Calculated properties

crystal & space group & method & remark & energy of mixing from CuSiO3 and CuSiS3 in the Pmma structure [meV/atom] \\
\hline
orthorhombic Cu2Si2S3O3 & #25 & HSE06+D3(BJ) & doubtful: the cell and its end members may not have kept one structure & 129.8 \\